Within HSE06 on r²SCAN geometries, an O atom (bonded to 3 Ga; 3.10 Å from the defect) at an O vacancy holding one H (charge -1; as H on metal; the missing O was bonded to 3 Ga; nearest metals Ga at 1.5 Å, Ga at 1.7 Å, Ga at 2.1 Å, Ga at 3.2 Å and Ga at 3.4 Å) in non-crystalline Ga-Zn oxide of metal composition Ga:Zn = 5:1 (remark: such values missed their lab check; a learned potential made the glass; metals trap two of the electrons, and in HSE06 such forms are almost never as stable as charge +1) is found to have a ¹⁷O quadrupolar coupling constant C_Q of 6.14 MHz.
An O atom (bonded to 2 In and 1 Ga; 3.86 Å from the defect) at interstitial H (charge -1; as H on metal; nearest metals Zn at 1.6 Å, In at 2.0 Å, Zn at 3.2 Å, Zn at 3.3 Å and In at 3.7 Å) in low-density a-InGaZnO4 (ρ = 5.53 g/cm³) was studied in HSE06 on r²SCAN geometries (remark: such values missed their lab check; a learned potential made the glass; usually not the lowest form at this charge), where its ¹⁷O quadrupolar coupling constant C_Q equals 3.45 MHz.
Within DFT-r2SCAN, an O atom (bonded to 3 In at 2.04 to 2.12 Å) in amorphous In-Zn oxide (In:Zn = 1:1) (defect-free, quenched sample 1) (remark: such values missed their lab check; a learned potential made the glass) is found to have a ¹⁷O quadrupolar coupling constant C_Q of 4.18 MHz and an electric-field-gradient (EFG) asymmetry η of 0.41.
Within LAK on r²SCAN geometries, an O atom (bonded to 1 In, 1 Ga and 2 Zn; 3.45 Å from the defect) at interstitial H (charge -1; as a hydroxyl; nearest metals Zn at 2.4 Å, Zn at 2.4 Å, Zn at 2.6 Å, In at 2.6 Å and In at 2.7 Å) in In-Ga-Zn oxide (amorphous, 3:1:2 metal atomic ratio) (remark: such values missed their lab check; a learned potential made the glass; it may ionize in a larger cell; metals trap two of the electrons, and in HSE06 such forms are almost never as stable as charge +1) is found to have a ¹⁷O quadrupolar coupling constant C_Q of 2.00 MHz.
Within DFT-r2SCAN, an O atom (of a hydroxyl; neighbours In at 2.09 Å (which has 5 O), In at 2.19 Å (6 O); H at 0.985 Å; 0.98 Å from the defect) at interstitial H (charge +1; as a hydroxyl; nearest metals In at 2.5 Å, In at 2.7 Å, In at 2.7 Å, In at 2.9 Å and Ga at 2.9 Å) in In-Ga-Zn oxide (amorphous, 3:2:1 metal atomic ratio) (remark: such values missed their lab check; a learned potential made the glass; the sign means little, as η is near 1) is found to have a ¹⁷O quadrupolar coupling constant C_Q of 5.30 MHz and an electric-field-gradient (EFG) asymmetry η of 0.85.
An O atom (bonded to 1 In, 1 Ga and 1 Zn; 3.95 Å from the defect) at interstitial H (charge -1; as H on metal; nearest metals Zn at 1.6 Å, Ga at 1.8 Å, In at 3.0 Å, In at 3.2 Å and Zn at 3.3 Å) in In-Ga-Zn oxide (amorphous, 2:1:1 metal atomic ratio) was studied in DFT-r2SCAN (remark: such values missed their lab check; a learned potential made the glass; usually not the lowest form at this charge; the sign means little, as η is near 1), where its ¹⁷O quadrupolar coupling constant C_Q equals -5.00 MHz and its electric-field-gradient (EFG) asymmetry η equals 0.96.
An O atom (bonded to 2 Ga and 2 Zn; 3.15 Å from the defect) at interstitial H (charge +1; as a hydroxyl; nearest metals Ga at 2.4 Å, Zn at 2.5 Å, Zn at 2.5 Å, Ga at 2.7 Å and Ga at 2.8 Å) in non-crystalline Ga-Zn oxide of metal composition Ga:Zn = 2:1 was studied in DFT-r2SCAN (remark: such values missed their lab check; a learned potential made the glass), where its ¹⁷O quadrupolar coupling constant C_Q equals 4.66 MHz and its electric-field-gradient (EFG) asymmetry η equals 0.48.
An O atom (bonded to 4 Zn; 2.76 Å from the defect) at an O vacancy (charge 0; the missing O was bonded to 4 Zn; nearest metals Zn at 1.4 Å, Zn at 1.9 Å, Zn at 1.9 Å, Ga at 3.3 Å and Zn at 3.5 Å) in non-crystalline Ga-Zn oxide of metal composition Ga:Zn = 1:5 was studied in DFT-r2SCAN (remark: such values missed their lab check; a learned potential made the glass), where its ¹⁷O quadrupolar coupling constant C_Q equals -2.66 MHz and its electric-field-gradient (EFG) asymmetry η equals 0.34.